Cs2NdReN4 (Pmn21) / r²SCAN / formation energy -0.8 eV atom⁻¹
Te8S (C2, No. 5) / r²SCAN / formation energy 0.0 eV atom⁻¹
MgRu2Ir3 (Pmn21, No. 31) / r²SCAN / formation energy -0.2 eV atom⁻¹
Ag2Pd3O9 (Cmmm, No. 65) / r²SCAN / formation energy -0.2 eV atom⁻¹